{"compound": "chalcopyrite CdGeP2", "space_group": "I-42d", "system": "Te substituting for P, 1 in 16", "method": "r²SCAN", "lattice constant a [Å]": 5.797, "lattice constant c [Å]": 11.01, "mean distance from the doped site to its 4 nearest neighbours [Å]": 2.752, "change in volume per atom [%]": 2.827}
{"compound": "SrHfV2O8", "space_group": "P-3m1", "method": "r²SCAN", "lattice constant a [Å]": 5.598, "lattice constant c [Å]": 6.880}
{"compound": "La2PtGe3", "space_group": "Pmm2", "system": "K substituting for La (next to 8 Ge and 4 Pt), 1 in 8", "method": "r²SCAN", "lattice constant a [Å]": 4.366, "lattice constant b [Å]": 4.407, "lattice constant c [Å]": 7.333, "mean distance from the doped site to its 12 nearest neighbours [Å]": 3.357, "change in volume per atom [%]": 0.918}
{"compound": "Ga6Rh4Y", "space_group": "P-6m2", "system": "Rh-site Cu (Cu_Rh) (9-fold site), 1/12 substitution", "method": "r²SCAN", "lattice constant a [Å]": 7.346, "lattice constant c [Å]": 3.780, "mean distance from the doped site to its 9 nearest neighbours [Å]": 2.584, "change in volume per atom [%]": -0.365}
{"compound": "LaPdSi", "space_group": "P2_13", "system": "La-site Ba (Ba_La), with 12.5% barium", "method": "r²SCAN", "lattice constant a [Å]": 6.493, "mean distance from the doped site to its 20 nearest neighbours [Å]": 3.666, "change in volume per atom [%]": 1.088}
{"compound": "NTi2Zn MAX phase", "system": "Ti-site Au (Au_Ti), with 6.25% gold", "method": "r²SCAN", "lattice constant a [Å]": 3.002, "lattice constant c [Å]": 13.53, "mean distance from the doped site to its 3 nearest neighbours [Å]": 2.517, "change in volume per atom [%]": 1.420}
{"compound": "AgCa3Pd2", "space_group": "P4/mmm", "system": "Ag-site Cu (Cu_Ag), 1/4 substitution", "method": "r²SCAN", "lattice constant a [Å]": 3.555, "lattice constant c [Å]": 10.68, "mean distance from the doped site to its 14 nearest neighbours [Å]": 3.329, "change in volume per atom [%]": -0.950}
{"compound": "AlCuS4Zn2", "space_group": "I-42m", "system": "Al-site Ge (Ge_Al), 1/5 substitution", "method": "r²SCAN", "lattice constant a [Å]": 5.358, "lattice constant c [Å]": 10.68, "mean distance from the doped site to its 4 nearest neighbours [Å]": 2.418, "change in volume per atom [%]": 1.065}
{"compound": "F6WZn", "space_group": "R-3", "method": "r²SCAN", "lattice constant a [Å]": 5.010, "lattice constant c [Å]": 14.23}
{"compound": "rock-salt scandium monoselenide", "system": "Sc-site Bi (Bi_Sc), 1/16 substitution", "method": "GGA-PBEsol", "lattice constant a [Å]": 5.450, "mean distance from the doped site to its 6 nearest neighbours [Å]": 2.807, "change in volume per atom [%]": 3.025}
{"compound": "Ga2La5Ru3", "space_group": "I2_13", "system": "Ga-site Zn (Zn_Ga), 1/8 substitution", "method": "r²SCAN", "lattice constant a [Å]": 9.899, "mean distance from the doped site to its 3 nearest neighbours [Å]": 2.707, "change in volume per atom [%]": -0.089}
{"compound": "indium monosulfide", "space_group": "Pnnm", "system": "S-site Sb (Sb_S), 1/16 substitution", "method": "r²SCAN", "lattice constant a [Å]": 4.927, "lattice constant b [Å]": 10.55, "lattice constant c [Å]": 3.996, "mean distance from the doped site to its 3 nearest neighbours [Å]": 2.803, "change in volume per atom [%]": 4.525}
{"compound": "Ag4Ga3InLa2", "space_group": "P-4m2", "method": "r²SCAN", "lattice constant a [Å]": 4.447, "lattice constant c [Å]": 11.10}
{"compound": "In2Ga2AlAs5", "space_group": "I-4m2", "method": "HSE", "lattice constant a [Å]": 4.133, "lattice constant c [Å]": 29.32, "density [g/cm³]": 5.111, "mean distance to the nearest neighbour [Å]": 2.506, "shortest distance between two atoms [Å]": 2.474}
{"compound": "HgTe6Zn5", "space_group": "R3", "method": "GGA-PBEsol", "lattice constant a [Å]": 7.496, "lattice constant c [Å]": 21.37}
{"compound": "Ag2BiInS4", "space_group": "Pmn2_1", "system": "In-site Si (Si_In), 1/4 substitution", "method": "r²SCAN", "lattice constant a [Å]": 8.884, "lattice constant b [Å]": 6.871, "lattice constant c [Å]": 6.626, "mean distance from the doped site to its 4 nearest neighbours [Å]": 2.135, "change in volume per atom [%]": -1.847}
{"compound": "KNiIrCl6", "space_group": "P312", "method": "r²SCAN", "lattice constant a [Å]": 6.162, "lattice constant c [Å]": 7.048}
{"compound": "PdRb2SSe", "space_group": "Imm2", "method": "r²SCAN", "lattice constant a [Å]": 3.725, "lattice constant b [Å]": 10.01, "lattice constant c [Å]": 7.520}
{"compound": "Fe2MnNZn", "space_group": "P4/mmm", "system": "Fe-site Ni (Ni_Fe), 1/12 substitution", "method": "GGA-PBEsol", "lattice constant a [Å]": 3.716, "lattice constant c [Å]": 3.697, "mean distance from the doped site to its 2 nearest neighbours [Å]": 1.876, "change in volume per atom [%]": 0.265}
{"compound": "Al3CuRu", "space_group": "I4mm", "system": "Ru-site Ni (Ni_Ru), 1/5 substitution", "method": "GGA-PBEsol", "lattice constant a [Å]": 3.101, "lattice constant c [Å]": 14.01, "mean distance from the doped site to its 14 nearest neighbours [Å]": 2.754, "change in volume per atom [%]": -0.327}
{"compound": "PdTa", "space_group": "P4/nmm", "method": "GGA-PBEsol", "lattice constant a [Å]": 3.279, "lattice constant c [Å]": 5.995}
{"compound": "Cd7HgSe7Te", "space_group": "Cm", "method": "r²SCAN", "lattice constant a [Å]": 29.59, "lattice constant b [Å]": 4.382, "lattice constant c [Å]": 7.582}
{"compound": "Pb6S7Sn", "space_group": "R-3", "system": "S-site Se (Se_S) (next to 5 Pb and 1 Sn), with 14.3% selenium", "method": "HSE", "remark": "doubtful: the cells may differ in a second way, such as a distortion that only some of them made, so their differences needn't come from the stated change", "lattice constant a [Å]": 11.21, "lattice constant c [Å]": 10.41, "change in volume per atom [%]": 2.274}
{"compound": "zinc aluminate spinel", "system": "Al-site Ag (Ag_Al), with 6.25% silver", "method": "r²SCAN", "lattice constant a [Å]": 8.126, "mean distance from the doped site to its 6 nearest neighbours [Å]": 2.135, "change in volume per atom [%]": 1.745}
{"compound": "ordered PtS0.5Te1.5", "space_group": "C2/m", "method": "r2SCAN+D3(BJ)", "lattice constant a [Å]": 16.03, "lattice constant b [Å]": 3.861, "lattice constant c [Å]": 12.36, "density [g/cm³]": 8.643, "mean distance to the nearest neighbour [Å]": 2.554, "β of the conventional cell [°]": 126.0}
{"compound": "Sr2AgAuO4", "space_group": "C2/m", "method": "r²SCAN", "lattice constant a [Å]": 7.261, "lattice constant b [Å]": 9.529, "lattice constant c [Å]": 3.613}
{"compound": "Ba2Ag2SeTeF2", "space_group": "P4mm", "method": "HSE", "lattice constant a [Å]": 4.446, "lattice constant c [Å]": 9.670, "density [g/cm³]": 6.385, "mean distance to the nearest neighbour [Å]": 2.738, "mean distance from Ba to its 4 nearest neighbours [Å]": 2.665}
{"compound": "GeSe3Tl2", "space_group": "P-1", "system": "Ge-site vanadium, 1/6 substitution", "method": "r²SCAN", "lattice constant a [Å]": 6.995, "lattice constant b [Å]": 7.115, "lattice constant c [Å]": 8.794, "mean distance from the doped site to its 4 nearest neighbours [Å]": 2.339, "change in volume per atom [%]": 0.160}
{"compound": "Hf2Zr2NbN5", "space_group": "C2", "method": "r²SCAN", "lattice constant a [Å]": 5.545, "lattice constant b [Å]": 16.03, "lattice constant c [Å]": 3.197}
{"compound": "S3TaTeW", "space_group": "Cm", "method": "r2SCAN+D3(BJ)", "lattice constant a [Å]": 13.32, "lattice constant b [Å]": 3.219, "lattice constant c [Å]": 5.805, "density [g/cm³]": 7.944, "mean distance to the nearest neighbour [Å]": 2.474, "β of the conventional cell [°]": 98.72}
{"compound": "CdHgTe5Zn3", "space_group": "P1", "method": "r²SCAN", "lattice constant a [Å]": 4.434, "lattice constant b [Å]": 6.317, "lattice constant c [Å]": 11.75}
{"compound": "CsLiMnTe2", "space_group": "I-4m2", "system": "Ga substituting for Mn, 1 in 5", "method": "r²SCAN", "remark": "not the ground state", "lattice constant a [Å]": 4.608, "lattice constant c [Å]": 15.63, "mean distance from the doped site to its 4 nearest neighbours [Å]": 2.828, "change in volume per atom [%]": 0.267}